Ni2TiO4 [Fd-3m] was studied in DFT-LDA, where its total magnetic moment per atom equals 0.57 μB/atom.
cubic CoS2 [Pa-3, #205] was studied in DFT (PBE), where its total magnetic moment per atom equals 0.30 μB/atom. When it is measured, the saturation moment per atom is 0.3 μB (pyrite).